First-principles data

Compound & Symmetry & System & Functional & Remark & Result \\
\hline
BaFe2O6 & #162 & - & r2SCAN+SOC & not the ground state & theoretical bandgap 0.70 eV \\
AsRhSe & #198 & biaxially strained by +1.5% in the (111) plane, cell otherwise fixed & DFT-PBEsol & - & minimum optical phonon frequency ω_min at the Γ point (imaginary modes negative) 120.3 1/cm; ⟨ε∞⟩ 21.97; directionally averaged long-wavelength refractive index 4.688 \\